Simulation summary

| formula | space group | functional | remark | total (electronic + ionic) dielectric constant | experiment |
|---|---|---|---|---|---|
| HfIn2F6 | P-3m1 | r2SCAN and r2SCAN+rVV10 | has imaginary modes | 10.0 | - |
| La3CuSiS7 | P63 | r²SCAN | - | 14.7 | - |
| Sb2S3 | P-1 | r2SCAN and r2SCAN+rVV10 | - | 10.6 | Sb2S3 (Pnma): static permittivity 15 (in the basal plane) |
| Ca3GeS4 | Pmm2 | r²SCAN | - | 51.4 | - |
| HfZnCu2S4 | I-42m | r²SCAN | - | 10.1 | - |
| NaMnCl3 | R-3 | r2SCAN+U and HSE06 | - | 6.7 | - |
| TeSe2 | C2 | r2SCAN and r2SCAN+rVV10 | - | 19.8 | - |
| ordered Hg0.75Zn0.25S | P-43m | r2SCAN and r2SCAN+rVV10 | - | 19.2 | - |